Calculated properties

compound  space group  case  method  result
rock-salt InAs  Fm-3m  +1% biaxial strain in the (001) plane  vdW-DF3-opt2  density of states within about 0.2 eV of the Fermi level 0.606 states/eV per atom; mean Fermi velocity 8.176 10⁵ m/s; energy relative to the unstrained cell 1.980 meV/atom; mean in-plane stress, positive in tension 1.433 GPa
tetragonal AgRuZn2  P4/mmm, #123  -  DFT (r2SCAN)  resistivity times mean free path, ρλ (in the basal plane) 11.76 10⁻¹⁶ Ω m²; resistivity times mean free path, ρλ (along c) 21.03 10⁻¹⁶ Ω m²
tetragonal ordered In0.4Ga0.4Al0.2P  I-4m2, #119  -  r2SCAN+rVV10  volume 22.2 Å³/atom
hexagonal AsP2Ta3  P-6m2, #187  -  DFT (LDA)  density of states within about 0.2 eV of the Fermi level 0.158 states/eV per atom
cubic ordered In0.75Ga0.25  Pm-3m, #221  -  BEEF-vdW  density of states within about 0.2 eV of the Fermi level 0.580 states/eV per atom
rhombohedral Ba2LaSe6Ta  R-3, #148  -  hybrid DFT (HSE06)  computed smallest direct gap 1.458 eV; hole mass (harmonic mean over directions) 0.343 m_e; shear modulus (Hill average) 12.00 GPa; Young's modulus (Hill average) 33.33 GPa; elastic constant C11 87.52 GPa; elastic constant C12 47.49 GPa
orthorhombic CdMg5S2Se3Te  Pmm2, #25  -  DFT (r2SCAN)  hole mass (harmonic mean over directions) 0.416 m_e; energy of mixing from Mg5CdS3Se3 and Mg5CdTe3Se3 in the Pmm2 structure 23.16 meV/atom
Hf2WPd  Cmmm  -  SevenNet-l3i5 (machine-learned potential)  highest zone-centre vibration of the computed cell 133.8 cm⁻¹